* CoNi₄(001) in C2/m, film 15.7 angstroms in thickness: WC electron work function 4.43 eV
* Fe₂RhCo(001) in Cmcm, film 6.2 angstroms in thickness: PBE electron work function 4.79 eV
* rhombohedral Ni₃S₂(101̄1), film 4.1 angstroms in thickness: PBE electron work function 4.66 eV
* PbGeCTe in R3m, nanosheet, thickness of 2 layers: rev-vdW-DF2 (remark: doubtful) electron work function 3.46 eV
* Zr₂PdZn, film, in (110) orientation,, ca. 10 Å thick, outermost palladium exchanged for platinum: PBE electron work function 4.04 eV
* khatyrkite (Al₂Cu), (101)-oriented surface, film 7.5 angstroms in thickness: LDA electron work function 4.63 eV
* PdNiGe₂(010) in Pmc2₁, film 6.0 angstroms in thickness: PBEsol electron work function 4.34 eV
* L12 TaCo3 in Pm-3m, (111) surface, 4.1 Å film: WC electron work function 4.59 eV